AlNbO4 (P2/c) / r²SCAN / G<sub>VRH</sub> 96.29 GPa / E<sub>Hill</sub> 252.2 GPa / maximum phonon frequency at Γ (simulation cell) 849.0 1/cm / isotropic Poisson ratio (VRH) 0.310 / v<sub>L</sub> (polycrystal) 8.293 km s⁻¹ / transverse elastic wave velocity in the polycrystal 4.354 km s⁻¹
Hf2CN4 (P-3m1) / M11-L / electron band mass 0.89 m₀